DFT results

formula, symmetry, system, functional, remark, result
ScNbPt2Sn2, Pmn21, -, DFT-r2SCAN, -, elastic constant C11 237 GPa; elastic constant C12 88.2 GPa; elastic constant C13 107 GPa; elastic constant C22 234 GPa; elastic constant C23 106 GPa; elastic constant C33 218 GPa
PRu2Ta, "Pnma, no. 62", -, DFT-r2SCAN, -, n(Ta 5d) per atom summed over filled states 4.0; occupied Ta 5d band centre relative to EF -2.93 eV; n(Ru 4d) per atom summed over filled states 7.2; occupied Ru 4d band centre relative to EF -3.15 eV; n(P 3p) per atom summed over filled states 3.4; occupied P 3p band centre relative to EF -5.73 eV
Au2Zn3Zr, "P6/mmm, no. 191", -, DFT-r2SCAN, -, bulk elastic modulus 137 GPa
Cu2OCl2, Fddd, -, DFT-r2SCAN, -, separation of the two highest valence bands in the VBM spin channel 0.00 eV
In2Pt2Zn, "Immm, no. 71", -, DFT-r2SCAN, -, volume per atom 18.3 Å³ per atom
VGaAl, Cmmm, -, DFT-r2SCAN, -, average QTAIM charge of V 0.43 e; average QTAIM charge of Ga -1.02 e; average QTAIM charge of Al 0.59 e
Ba4LuRe2O12, R-3m, -, DFT-r2SCAN, -, μ_Re 0.21 μB
As2K2S6Sn, "P-3, no. 147", Sn-119 Moessbauer spectrometry, r2SCAN+rVV10, -, isomer shift (IS) at the Sn site relative to CaSnO3 or SnO2 1.20 mm/s; quadrupole splitting ΔEQ of Sn 0.10 mm/s; EFG tensor eigenvalue Vzz for Sn -1.20 ×10²¹ V/m²; quadrupole asymmetry parameter for tin 0.00
NaEuAlH6, F-43m, -, DFT-r2SCAN, -, highest ν_NQR(H) 0.027 MHz
CoNdSb2, "P4/nmm, no. 129", -, DFT-r2SCAN, 4f levels left out, computed energy gap 0.00 eV
IrSnY2, "P21/m, no. 11", -, DFT-r2SCAN, -, average QTAIM charge of Y 1.64 e; average QTAIM charge of Ir -2.19 e; average QTAIM charge of Sn -1.09 e
Cu2SeTe2, "P-1, no. 2", -, DFT-r2SCAN, -, computed energy gap 0.00 eV
ScMn3C2, Amm2, -, DFT-r2SCAN, -, net magnetization 1.14 μB/atom
FeO6OsSr, "P312, no. 149", -, r2SCAN+U, -, ratio of absorption cross-section to particle volume for a small sphere suspended in water at wavelengths of 400 to 700 nm 8.5 μm²/μm³; ratio of absorption cross-section to particle volume for a small sphere suspended in water at wavelengths of 700 to 1350 nm 1.9 μm²/μm³
Li2O13Ti6, "C2/m, no. 12", -, DFT-r2SCAN, -, electron effective mass me* at 2° from a 6.7 m_e; electron effective mass me* along the b direction 7.3 m_e
sodium vanadium jarosite (H6NaO14S2V3), -, -, r2SCAN+U, -, K/μ 1.56; speed of sound (longitudinal) 6.14 km s⁻¹; shear-wave speed cs 3.61 km s⁻¹; average elastic wave velocity vm 4.00 km s⁻¹; Debye temperature TD 554 K; minimum lattice contribution to the thermal conductivity 1.6 W/(m K)
B4MnNbTa, "Imm2, no. 44", -, DFT-r2SCAN, -, average atomic basin volume of tantalum from Bader analysis 12.6 Å3; average atomic basin volume of niobium from Bader analysis 11.0 Å3; average atomic basin volume of manganese from Bader analysis 10.1 Å3; average atomic basin volume of boron from Bader analysis 8.6 Å3
Ca3Ge3Ni2, "Cmcm, no. 63", -, DFT-r2SCAN, -, "ε″ (interband, 0.5 eV) 36; ε″ (interband, 0.75 eV) 23; ε″ (interband, 1 eV) 20; ε″ (interband, 1.25 eV) 16; ε″ (interband, 1.5 eV) 17; ε″ (interband, 2 eV) 13"
Ge7N10Sr, "Pc, no. 7", -, DFT-r2SCAN, -, volume per atom 13.9 Å³ per atom
AlB2Co5Ti2, "P4/mbm, no. 127", -, DFT-r2SCAN, -, minimum cobalt–boron bond distance d_min 2.03 Å; minimum cobalt–aluminum bond distance d_min 2.44 Å; minimum titanium–boron bond distance d_min 2.44 Å
Na3Mg2NpO6, C2/m, -, DFT-r2SCAN, -, electron band mass 10.00 m_e
Al3MnSi2Y3, "P-62m, no. 189", -, DFT-r2SCAN, -, n(Si 3p) per atom summed over filled states 3.0; occupied Si 3p band centre relative to EF -2.90 eV
Cu3Fe, "R-3m, no. 166", -, DFT-r2SCAN, -, "plasma energy ħω_p 7.07 eV; vF,rms 7.02 ×10⁵ m/s; interconnect figure of merit ρλ 8.13 ×10⁻¹⁶ Ω m²; minimum unscreened plasma frequency 6.40 eV; largest principal value of ωp 7.38 eV; ρλ along the most favorable axis 7.28 ×10⁻¹⁶ Ω m²"
Mg23PtY6, "Fm-3m, no. 225", -, DFT-r2SCAN, -, real relative permittivity (n² − k²) at 633 nm -13; imaginary part of the dielectric constant at a wavelength of 633 nm 20